## Cd4SeS3 (Pmn21), interstitial Cl
r2SCAN, against HSE06's band edges results
defect donor level below the conduction band edge: 1.02 eV
acceptor energy level EA measured from the top of the valence band: 1.06 eV
ionization energy of the deepest defect level, measured from the nearer band edge: 0.98 eV

## CdCuAgGeSe4 (I-4), Ni at an interstitial site (Ni_i)
r2SCAN, against HSE06's band edges results
defect donor level below the conduction band edge: 0.25 eV
ionization energy of the deepest defect level, measured from the nearer band edge: 0.25 eV

## HfCa6O8 (Fm-3m), substitutional Zr impurity at the Ca site (Zr_Ca)
r2SCAN, against HSE06's band edges results
defect donor level below the conduction band edge: 0.84 eV
acceptor energy level EA measured from the top of the valence band: 5.36 eV
ionization energy of the deepest defect level, measured from the nearer band edge: 1.33 eV

## scheelite VErO4, Br at an interstitial site (Br_i)
r2SCAN, against HSE06's band edges results
remark: 4f levels left out
defect donor level below the conduction band edge: 1.46 eV
acceptor energy level EA measured from the top of the valence band: 2.97 eV
ionization energy of the deepest defect level, measured from the nearer band edge: 1.46 eV

## Bi2MoO6 (Aea2), interstitial Se
r2SCAN, against HSE06's band edges results
defect donor level below the conduction band edge: 1.18 eV

## pyrophyllite dehydroxylate (Al2Si4O11), Cl at an interstitial site (Cl_i)
r2SCAN+rVV10, against HSE06's band edges results
defect donor level below the conduction band edge: 5.31 eV
acceptor energy level EA measured from the top of the valence band: 1.69 eV
ionization energy of the deepest defect level, measured from the nearer band edge: 1.69 eV

## AlOF (Pnma), H at an interstitial site (H_i)
r2SCAN, against HSE06's band edges results
defect donor level below the conduction band edge: 2.40 eV
acceptor energy level EA measured from the top of the valence band: 4.87 eV
ionization energy of the deepest defect level, measured from the nearer band edge: 2.40 eV
formation energy of H_i⁺ at the VBM: -1.86 eV

## ordered Cd0.25Zn0.75S (P-43m), C at an interstitial site (C_i)
r2SCAN, against HSE06's band edges results
defect donor level below the conduction band edge: 1.56 eV
acceptor energy level EA measured from the top of the valence band: 2.31 eV
ionization energy of the deepest defect level, measured from the nearer band edge: 1.38 eV

## AlHg2AgS4 (I-42m), substitutional Ni impurity at the Al site (Ni_Al)
r2SCAN, against HSE06's band edges results
defect donor level below the conduction band edge: 1.53 eV
acceptor energy level EA measured from the top of the valence band: 1.02 eV
ionization energy of the deepest defect level, measured from the nearer band edge: 0.55 eV

## La3Sc5O12 (Ia-3d), Au on Sc's site
r2SCAN, against HSE06's band edges results
defect donor level below the conduction band edge: 3.85 eV
acceptor energy level EA measured from the top of the valence band: 2.44 eV
ionization energy of the deepest defect level, measured from the nearer band edge: 2.44 eV

## wurtzite InP, substitutional Pd impurity at the In site (Pd_In)
r2SCAN, against HSE06's band edges results
defect donor level below the conduction band edge: 1.25 eV
acceptor energy level EA measured from the top of the valence band: 0.72 eV
ionization energy of the deepest defect level, measured from the nearer band edge: 0.70 eV

## stannite SnHgCu2Te4, Li at an interstitial site (Li_i)
a hydrogen-like model (on r2SCAN's band mass) results
remark: a hydrogen-like estimate
defect donor level below the conduction band edge: 0.01 eV
ionization energy of the deepest defect level, measured from the nearer band edge: 0.01 eV

## Zr2Lu2O7 (C2/m), Au at an interstitial site (Au_i)
r2SCAN, against HSE06's band edges results
defect donor level below the conduction band edge: 2.47 eV
acceptor energy level EA measured from the top of the valence band: 3.35 eV
ionization energy of the deepest defect level, measured from the nearer band edge: 2.47 eV

## 2H-SiC (P63mc), Pd on Si's site
r2SCAN, against HSE06's band edges results
defect donor level below the conduction band edge: 1.99 eV
acceptor energy level EA measured from the top of the valence band: 1.68 eV
ionization energy of the deepest defect level, measured from the nearer band edge: 1.48 eV

## Ti2ZrPb3O9 (Pmm2), substitutional Mn impurity at the Zr site (Mn_Zr)
r2SCAN, against HSE06's band edges results
defect donor level below the conduction band edge: 3.15 eV
acceptor energy level EA measured from the top of the valence band: 1.72 eV
ionization energy of the deepest defect level, measured from the nearer band edge: 1.67 eV
defect PL peak position: 0.61 eV
classical barrier for nonradiative carrier capture: 0.08 eV

## SrNb8O14 (Pbam), interstitial Li
a hydrogen-like model (on r2SCAN's band mass) results
remark: a hydrogen-like estimate
defect donor level below the conduction band edge: 0.03 eV
ionization energy of the deepest defect level, measured from the nearer band edge: 0.03 eV